DFT results

Within r2SCAN meta-GGA, Rh9Y4Si5 (space group R-3m) is found to have an interband ε_2 at 0.5 eV of 107, an interband ε_2 at 0.75 eV of 55, an interband ε_2 at 1 eV of 34, an interband ε_2 at 1.25 eV of 26, an interband ε_2 at 1.5 eV of 24 and an interband ε_2 at 2 eV of 21.
Within r2SCAN meta-GGA, Y2Sc2CBi2 (space group I4/mmm) is found to have an interband ε_2 at 0.5 eV of 30, an interband ε_2 at 0.75 eV of 22, an interband ε_2 at 1 eV of 17, an interband ε_2 at 1.25 eV of 13, an interband ε_2 at 1.5 eV of 10 and an interband ε_2 at 2 eV of 8.4.